DFT results

Formula, Space group, Method, "Speed of sound (shear waves, polycrystal) [km/s]", Debye temperature derived from elastic moduli [K]
ordered AlP0.6As0.4, R3m, PBEsol, 3.839, 458.1
ordered Ca2PCl0.5Br0.5, P2/m, GAM, 2.774, 305.5
SnPbHgO2Cl2, Cm, PBEsol, 1.405, 168.6
LaAlTa2O8, Imm2, PBEsol, 2.569, 365.8
ZnCd2Te3, Cmc2_1, bond-order (force field), 1.812, 190.6
Ba2SrCa7Mg2, I4mm, MACE-MPA-0 (machine-learned potential), 1.952, 185.2
ScYTl2Te3S, Pm, PBEsol, 1.812, 193.3
ordered ZnS0.8Se0.2, Imm2, PBEsol, 2.732, 336.2
ScSbSe3, P2_1/m, r2SCAN, 1.737, 188.2
ordered Ta0.25Nb0.75AsP, P1, PET-MAD-S 1.6 (machine-learned potential), 3.324, 425.1
HgIn2Te2Se2, P2, PET-OMAD-S (machine-learned potential), 1.512, 158.9
Cd2MgZn3S2Se4, P1, PET-MAD-S 1.6+D3(BJ) (machine-learned potential), 2.163, 251.7
InGa2Sb3, Cmc2_1, PBEsol, 2.153, 228.5
CuAgIn2S2Se2, P1, PBEsol, 1.891, 220.2
Na2LaYSe4, P2/m, PBEsol, 2.249, 249.7
ordered Ga2S2Te0.5Se0.5, Imm2, LDA, 2.199, 251.0
ZnB2O4, C2/c, HISS, 3.909, 645.3
K2Li4BiAs, Pmm2, PET-OMat-S (machine-learned potential), 1.980, 218.1
CoPd8, I4/mmm, PBEsol, 2.445, 337.7
ordered SrMo2Si0.5Ge1.5C, I4mm, MACE-MPA-0 (machine-learned potential), 2.971, 382.9
ordered Ga0.25In0.75As0.5P0.25Sb0.25, Pm, PBEsol, 2.224, 244.4
ordered Ta3Se0.5S0.5, Pm-3, HSE06, 2.406, 313.2
Mg5AsP7, Cm, PBEsol, 3.920, 490.0
ordered In0.5Ga0.5BN2, I-42m, PBEsol, 4.845, 766.6